When monoclinic Cs2F6GdRb (P21/c) is calculated with r2SCAN meta-GGA, the electrons per atom (filled shells, Cs 5p) is 5.9, the band centre from the valence band top (filled shells, Cs 5p) is -5.32 eV, the electrons per atom (filled shells, Rb 4p) is 6.0, the band centre from the valence band top (filled shells, Rb 4p) is -7.31 eV, the electrons per atom (filled shells, Gd 5d) is 1.0 and the band centre from the valence band top (filled shells, Gd 5d) is -1.91 eV.